Simulation summary

Compound, System, Method, Remark, Smallest distance between an copper atom and any aluminum atom [Å], Normal expansion relative to the clean grain boundary [Å]
Cu solute at the fcc Al Σ3 (112)[1-10] STGB, "substitutional at Al site, 2.56 solute atoms/nm²", r2SCAN, the solute changed the boundary's structure, 2.60, -0.42